First-principles data

Task: estimate the CCSD(T)//ωB97X-D3(BJ) result for the gas-phase conversion of RuClF(CO)3 to RuF2(CO)3 via protonolysis by HF with release of HCl (remark: the same calculation in ωB97M-V missed its lab check on transition metals' reaction enthalpies).
Answer: Δ_rH(298 K) 58.0 kJ/mol